Simulation summary

| Crystal | System | Theory | Remark | Result |
|---|---|---|---|---|
| dimerized Si(100) (2×1) with a single F chemisorbed on every dimer atom | one impact of a neutral 50 eV Ar atom, incident at 75° from the normal, on a line that passes 1.24 Å from F 1.5 Å above the top and 0.74 Å from F 1.5 Å above the top, slab at 0 K, depths below the host's highest atom, negative above it | r2SCAN molecular dynamics | one trajectory, not a mean | E_kin,proj(t = 98.2 fs) 42.53 eV |
| pristine (-111) facet of m-HfO2 | one impact of a neutral 50 eV Ar atom, incident at 75° from the normal, on a line that passes 0.52 Å from O at the top and 1.84 Å from Hf 0.9 Å below the top, slab at 0 K, depths below the host's highest atom, negative above it | r2SCAN molecular dynamics | one trajectory, not a mean | E_kin,proj(t = 112.5 fs) 21.66 eV |